DFT results

Crystal  Space group  System  Theory  Remark  Result
bond scission in a free InCl(OH2) molecule to form InCl and H2O  -  -  ωB97M-V//ωB97X-D3(BJ)  not checked against measurements  bond strength (BDE, 0 K) 0.37 eV
H/Ge(110) surface, H-covered everywhere but the reaction site  -  reaction GaCl3(g) → GaCl2* + Cl* (dissociative adsorption) at two bonded surface atoms (bare Ge and bare Ge), 1.36 nm² surface cell  r2SCAN+rVV10  -  zero-point energy correction to the reaction energy from the separated reactants to the product 0.03 eV
zinc-blende GaAs  F-43m  B on Ga's site next to a vacancy of Ga, charge -3, Cs symmetry, local vibrational mode: the highest of 3  RPBE at r2SCAN's lattice  -  vibrational wavenumber in the harmonic approximation using a cell with 64 sites and a single k point 550 cm-1
gas-phase dissociative electron attachment e⁻ + AlMe2(tBu) → AlMe(tBu)⁻ + CH3  -  -  r2SCAN-D4//ωB97X-D3(BJ)  not checked against measurements  Eth (thermochemical, 0 K) 2.34 eV
non-crystalline In-Ga oxide of metal composition In:Ga = 3:1  -  In atom (neighbours O at 2.19, 2.21, 2.21, 2.22 and 2.23 Å; H at 1.78 Å; nearest metal In at 3.11 Å; 1.78 Å from the defect) at an O vacancy holding one H (charge -1; as H on metal; the missing O was bonded to 3 In and 1 Ga; nearest metals Ga at 1.3 Å, In at 1.7 Å, In at 2.6 Å, In at 2.6 Å and In at 3.7 Å)  LAK on r2SCAN geometries  such values missed their lab check, which had only other elements; a learned potential made the glass; metals trap two of the electrons, and in HSE06 such forms are almost never as stable as charge +1  C_Q(¹¹⁵In) -265 MHz; electric-field-gradient (EFG) asymmetry η 0.34
pseudomorphic Au film on monolayer WSe2  -  -  GGA-PBEsol  the same calculation in r2SCAN+rVV10 missed its lab check on wetting  energy change per atom on transferring metal from its unstrained bulk to monolayer 1 (negative when it wets) 1.44 eV; energy per atom to add ML 2, referenced to strain-free bulk metal 0.14 eV; energy per atom to add ML 3, referenced to strain-free bulk metal 0.01 eV; excess surface energy of the monolayer-covered substrate over the bare substrate, bulk-metal reference 2.49 J/m²; average energy per atom to desorb the whole first monolayer as free atoms 2.29 eV
AlCl(a) → Al(a) + Cl(a) dissociation step on the W(110) facet  -  -  harmonic transition-state theory on optB88-vdW//rev-vdW-DF2  the same calculation in rev-vdW-DF2 missed its lab check on barriers; DFT didn't follow the whole path  log10 kf(200 °C) in s⁻¹ 7.2; log10 kf(300 °C) in s⁻¹ 8.1; log10 kf(400 °C) in s⁻¹ 8.7; log10 of the site-normalized backward rate constant in s⁻¹ at unit coverages, 300 °C 8.2; base-10 logarithm of the reactive sticking coefficient at 300 °C 0.0
aqueous cleavage of the Si-O bond of Si(CH3)3-OSiH3 (a cluster model of a low-k organosilicate) by water (helped by NH4⁺)  -  1 M etchant, +3 explicit H2O, direct reaction, no adduct formed  LC-ωPBE-D3(BJ)/SMD//B3LYP-D4  this method missed its lab check; the change with temperature is unreliable  decadic logarithm of the Eyring–Polanyi rate per bond in s⁻¹ at 80 °C with etchant at 1 mol dm⁻³ -6.8
clean (100)-oriented TiN surface  -  reaction [C5H7O2]* + Zr(NMe2)4 → NMe2* + [C5H7O2]Zr(NMe2)3* (Zr(NMe2)4 = tetrakis(dimethylamido)zirconium) at a full inhibitor layer of acetylacetone (enol) (bound by Hacac → C5H7O2* + ½ H2; 3.4 per nm²), less one molecule per cell,, 1.78 nm² surface unit cell, gas-phase pressure of 10 Pa  transition-state theory on rev-vdW-DF2//r2SCAN+rVV10  not checked against measurements; with estimated vibrations  Ea(from adsorbed state, 250 °C) in the Arrhenius rate law 1.53 eV; log10[k(250 °C)/s⁻¹] for the adsorbed precursor state reacting -7.3; log10 of the site-normalized forward reaction rate in s⁻¹ at 250 °C, treating the reaction as irreversible -18.6
Si dangling bond (backed by two O and one Si) with added OH near the interface of SiO2 on Si(110)  -  in the amorphous SiO2, 1.4 Å away from interface 1  HISS  one site in one model; the site was built around H, so may be tight; a lower structure may be missing; not checked against measurements  OH binding energy (positive = bound) vs. the free radical, charge state 0 before and after 5.52 eV; binding energy (positive if bound) relative to a free OH radical (Fermi level at the VBM of Si) 4.75 eV; binding energy (positive if bound) relative to a free OH radical (Fermi level at mid-gap of Si) 5.45 eV; binding energy (positive if bound) relative to a free OH radical (Fermi level at the CBM of Si) 5.52 eV
TiBr4* dissociation to TiBr3* + Br* over Ti-precovered (17.6 nm⁻²), Si-terminated C54-TiSi2(111)  -  surface cell area 1.36 nm²  rev-vdW-DF2  this method missed its lab check on clean surfaces' barriers; the clean surface's value is doubtful  ΔETS relative to the clean surface (gas-phase reference for both) -5.09 eV
YAl3N4  Cm, no. 8  interstitial ruthenium, alloy with ordered site occupancies  G₀W₀@r2SCAN + r2SCAN relaxation energies  a lower state may be missing; less sure for a partly filled d or f shell; the host's gap may be too narrow; not converged with the cell's size; not checked against measurements  charge-state transition level (-1/-2) referenced to the VBM 2.98 eV
InGaZnO4  P2/m  Al on Ga's site next to a vacancy of Zn, Ga and Zn ordered in rows, charge -1, spin 1/2, about C1 symmetry, nucleus: Al with 5 O at 1.81 to 1.99 Å, part of the defect, 3.98 Å from the atom with the most spin  DD-PBE0 on HSE06 geometries  this charge is never the stable one; the isotropic part lacks core polarization  ²⁷Al isotropic hyperfine coupling constant -0.22 MHz; ²⁷Al anisotropic hyperfine constant b (A∥ = a + 2b) 0.27 MHz
amorphous oxide with a metal composition of In:Ga:Zn = 4:2:3  -  O atom (bonded to 3 In and 1 Zn; 2.78 Å from the defect) at an O vacancy (charge 0; the missing O was bonded to 2 In and 1 Ga; nearest metals Ga at 1.6 Å, In at 1.8 Å, In at 1.9 Å, In at 3.1 Å and Ga at 3.3 Å)  r²SCAN  not checked against measurements; a learned potential made the glass; with the core hole its sign may differ  O 1s binding energy shift in the initial-state approximation, relative to the O mean in the pristine film 0.31 eV; O 1s binding energy shift in the initial-state approximation, relative to the same atom without the defect 0.08 eV
the reaction cyclo[CCCH(O)CHCHCH]* → CHCHCHCCCHO* on Mo(110)  -  -  rev-vdW-DF2  this method missed its lab check  activation barrier relative to the adsorbed reactant 0.86 eV
wurtzite AlN with Zn on 16.7% of the cation sites and Si on 16.7% of the cation sites  -  (0001) film at +2% biaxial strain, one quasi-random Al32Zn8Si8N48 cell  r²SCAN  not checked against measurements  piezoelectrically stiffened longitudinal sound velocity along the c axis 9.91 km s⁻¹
gas-phase DI channel e⁻ + MoOCl(OH) → 2e⁻ + MoO(OH)⁺ + Cl  -  -  ωB97M-V//ωB97X-D3(BJ)  not checked against measurements  Eth (thermochemical, 0 K) 12.21 eV
gas-phase reaction TeH(SiMe3) → Te + SiHMe3  -  -  PBE0-D3(BJ)  not checked against measurements; spin-orbit coupling is treated only roughly  reaction enthalpy at 298 K 179.7 kJ mol⁻¹; ΔS of reaction at T = 298 K and p = 1 bar 106 J/(mol K)
ferroelectric Pca2_1 ZrO2(001) film sandwiched between Zr-terminated ZrN(111) electrodes under short-circuit conditions  -  8-cation-layer film, NaCl-type ZrN coherently strained to it, single domain, atomically abrupt interfaces, cubic fluorite as the polarization reference  r2SCAN+rVV10  not checked against measurements; the electrode is strained by up to 6.2%  out-of-plane strain εzz in the middle of the film (vs. bulk at the same in-plane lattice constants) 0.2 %
wurtzite AlN with Lu on 8.33% of the cation sites  -  (0001) film at 0% biaxial strain, one quasi-random Al44Lu4N48 cell, uniform polarization reversal through the layered hexagonal structure  r²SCAN  not checked against measurements  activation barrier for ferroelectric switching 407.2 meV per formula unit; energy of the switched state referenced to the as-built state, dopants staying on the same sites 0.3 meV per formula unit; switched charge density along c divided by two (Ps) 128.0 μC/cm²
low quartz (silicon(IV) oxide)  -  interstitial copper adjacent to substitutional boron on the silicon site, charge +1, C1 symmetry, local vibrational mode: the 3rd highest of 3, in a phonon gap  r²SCAN  -  mode kinetic energy fraction on O at 1.59 Å from the defect's B 0.05; normalised kinetic energy distribution (KED) weight of the Si atom contributing 3rd most to the mode out of 3 nearby 0.02; polar angle θ of the displacement relative to c (defect B) 32 deg
gas-phase dissociative electron attachment e⁻ + GeCpMe3 → GeCpMe2⁻ (rearranged) + CH3  -  -  PBE0-D3(BJ)//ωB97X-D3(BJ)  not checked against measurements  Eth (thermochemical, 0 K) 1.65 eV
clean CoSi2(111) with the surface stacking sequence Si/Co/Si  -  surface Si atom (bonded to 3 Co and 3 Si, and to Co of the adsorbate; 0.1 Å above the adsorbate-free surface's top heavy atom) beside reacted Co2(CO)8 (split into 2 × C4CoO4 (on Co and Si)), adsorbate coverage of 0.91 per nm²  r2SCAN ΔSCF on r2SCAN+rVV10 geometries  its lab check passed, but had no case like this; other products may be lower  Si 2p3/2 core-level binding energy (CLBE, Fermi-level reference, aligned to one measured peak) 99.08 eV; binding energy offset of the silicon 2p3/2 photoemission peak from the substrate's own peak -0.31 eV; Si 2p3/2 BE shift from the substrate line (initial-state part only) -0.11 eV; final-state term of ΔEB(Si 2p3/2) relative to the substrate peak -0.20 eV
gaseous methanol (MeOH)  -  C atom (bonded to 3 H and O), molecule in isolation  HSE06 ΔSCF on r2SCAN+rVV10 geometries  -  C 1s XPS binding energy on the vacuum scale with single-line experimental calibration 292.52 eV; ΔBE(C 1s) vs. gas-phase CH4 (reference C bonded to 4 H) 1.68 eV